Simulation summary

* c-In2O3, Fe interstitial (Fe(i)), net charge: +3, number of unpaired electrons: 5: PBEsol (partly with r2SCAN force constants) + T-matrix (remark: not checked against measurements; the defect's scattering is probably a little low; a charged defect's resonance can depend on the cell's size; leaves out scattering by the defect's spin or reorientation; rough, as an atom is too loosely held to be harmonic) lowest resonant phonon-scattering frequency, sharp or broad, from the scattering phase shifts 0.97 THz